First-principles data

Q: What does r2SCAN on r2SCAN+rVV10 geometries give for a C atom (in C5H9O2; bonded to 3 H and C; one of 2 alike) of reacted acetylacetone (enol) (turned into C5H9O2 (with H from the slab, on Si)) on Si(110) with a full monolayer of H, one bound to each top Si atom (0.80 nm⁻² coverage) (remark: other products may be lower)?
A: The ground-state q<sub>Bader</sub>(C) is -0.04 e, the final-state partial charge on C from Bader analysis, including the charge of the core hole is -1.10 e, the screening electrons gained by the adsorbate with the core hole (Bader count, which overstates charge transfer) is 0.12 and the spread of initial-state C 1s binding-energy shifts over like sites (maximum minus minimum) is 0.15 eV.

Task: estimate the PBEsol on rescaled r2SCAN geometries result for the V_N–Cl complex in TiN [Fm-3m] (remark: not checked against measurements; the small cell strains the interstitial, raising its energy).
Answer: base-10 logarithm of the number of vacancies per host atom needed to bind half of the chlorine atoms at 100 °C -89.9, base-10 logarithm of the number of vacancies per host atom needed to bind half of the chlorine atoms at 400 °C -49.5 and base-10 logarithm of the number of vacancies per host atom needed to bind half of the chlorine atoms at 800 °C -30.7

Q: What does DD-r2SCAN give for an arsenic-on-silicon substitution complexed with hydrogen in an interstitial position in 4H-SiC (most favourable atomic arrangement for each defect charge) (remark: not checked against measurements)?
A: The minimum principal component of the elastic dipole tensor for q = 0 (positive = expansive) is 5.5 eV, the middle principal value of the elastic dipole tensor P<sub>ij</sub> at q = 0 (positive = expands the crystal) is 6.2 eV and the largest principal value of the elastic dipole tensor in charge state 0 (positive for lattice expansion) is 7.8 eV.

Q: What does LAK on r2SCAN geometries give for an O atom (bonded to 4 In; 2.89 Å from the defect) at an O vacancy holding one H (charge +1; as H on metal; the missing O was bonded to 3 In; nearest metals In at 1.6 Å, In at 2.2 Å, In at 2.4 Å, In at 3.1 Å and In at 3.8 Å) in amorphous In<sub>2</sub>O<sub>3</sub> (remark: such values missed their lab check; a learned potential made the glass; includes a lasting rearrangement of the glass)?
A: The oxygen-17 quadrupolar coupling C_Q is -1.86 MHz.

Task: estimate the PBE0-D3(BJ)//ωB97X-D3(BJ) result for the gas-phase dissociative ionization e⁻ + CuCl(CNMe) → Cu(CNMe)⁺ + Cl + 2 e⁻ (CNMe: methyl isocyanide) (remark: not checked against measurements).
Answer: reaction threshold energy from thermochemistry at 0 K 10.70 eV

Q: What does PBEsol on r2SCAN+rVV10 geometries give for a free-standing (112) film of 8 cation layers cut from tetragonal (P42/nmc) HfO2 (indexed on a 3.6 × 3.6 × 5.2 Å cell, with 4 H2O taken up on each face per 36 Å² cell) (remark: not checked against measurements; it may have no barrier to the lower form; some molecules are loosely bound and turn easily; sensitive to the arrangement of H; only metastable)?
A: The vacuum-level difference ΔE<sub>vac</sub> between the two sides (absolute value) is 0.00 eV.

Task: estimate the r2SCAN-D4/SMD//B3LYP-D4 result for F⁻-induced Si–N bond scission in Si(OH)<sub>3</sub>-NH<sub>2</sub> (a cluster representing silicon nitride) in water (4 additional explicit H₂O, etchant at 1 mol L⁻¹, associative reaction path) (remark: this method missed its lab check).
Answer: ΔG(separated reactants → adduct IM3) at 25 °C -4.4 kJ/mol, relative Gibbs energy of TS4 (Si-N bond breaking, 25 °C, separated reactants set to zero) 4.2 kJ/mol and ΔG of the product complex vs. separated reactants (25 °C) -41.5 kJ/mol

Q: What does transition-state theory on r2SCAN+rVV10 give for pentanenitrile adsorbed on clean (0001) facet of Ru (cell footprint 1.01 nm², gas pressure set to 10 Pa)?
A: The log10(equilibrium coverage) of the molecularly adsorbed species at 250 °C, as a fraction of sites and with reactions neglected is 0.0.